First-principles data

Crystal  Space group  Case  Theory  Result
arsenopyrite-type iridium dinitride  -  uniaxial strain ε = -0.75% along [100]  PBEsol  wavenumber of the lowest-lying optical phonon at the Brillouin zone centre (negative if imaginary) 177.5 cm-1
tetragonal Cl4Cu2Zn  I-42m, No. 121  -  PBEsol  ε(0) 6.2
Ti2VCN2  Cm  -  BLYP  net spin moment 0.00 μB/atom
trigonal Cr5Se6Ti  P-31m, No. 162  -  MACE-MPA-0 (machine-learned potential)  V/N 19.0 Å^3/atom
triclinic AsF2O2Sb  P1, No. 1  -  HSE06+D3(BJ)  highest Γ-point phonon frequency of the simulation cell 798.1 cm-1
rhombohedral SSe3Sn5Te  R3m, No. 160  -  PET-OMAD-S (machine-learned potential)  wavenumber of the lowest-lying optical phonon at the Brillouin zone centre (negative if imaginary) 24.04 cm-1
rhombohedral AsB2In3Sb4  R3m, No. 160  -  PBEsol  C33 125.2 GPa; C44 22.26 GPa; νH 0.303; HV (empirical estimate) 3.830 GPa; polycrystalline longitudinal sound velocity 3.909 km/s; shear sound speed (polycrystalline) 2.077 km/s
monoclinic bismuth tribromide  C2/m, No. 12  +1% (001) biaxial strain, out-of-plane dimension fixed  N12  theoretical minimum direct energy gap 2.732 eV
tetragonal FeNi2RuY4  I4/mmm, No. 139  -2.25% (110) biaxial strain, out-of-plane dimension fixed  PBEsol  wavenumber of the lowest-lying optical phonon at the Brillouin zone centre (negative if imaginary) 90.00 cm-1
triclinic Cu2Ga2Hg2S5Te  P1, No. 1  -  PBEsol  bulk elastic modulus 69 GPa
monoclinic HfO8PbSr4  P2/m, No. 10  -  HSE06  theoretical bandgap energy 3.45 eV
trigonal C5CrSi3Ti  P3m1, No. 156  under biaxial strain of -0.5% in the (0001) plane  r2SCAN  largest local spin magnetic moment μ_spin 1.925 Bohr magnetons; strain energy 0.823 meV/atom; average in-plane stress (σxx + σyy)/2 (tensile > 0) -2.383 GPa